Calculated properties

NH2/NH-terminated a-Si3N4 (4.3 and 4.3 nm⁻², respectively) versus OH-terminated a-SiO2 (4.1 nm⁻²), initial uptake of (ethylcyclopentadienyl)(pyrrolyl)ruthenium with no inhibitor, partial pressure of the precursor: 10 Pa
functional: transition-state theory on ωB97M-V//r2SCAN+rVV10 (no better than guessing on published processes)
remark: r2SCAN+rVV10 missed its lab check on sticking probabilities; first steps on ideal surfaces, not a film's selectivity; one patch of a glass that a learned potential made; the limits are for a further step that takes 1 s or no time; the slab has a lower form; this approach missed its lab check on selectivity; uptake on SiO2 is rough
lower limit of log10 of the uptake rate on Si3N4 over that on SiO2 (150 °C): -19.2
upper limit of log10 of the uptake rate on Si3N4 over that on SiO2 (150 °C): -12.3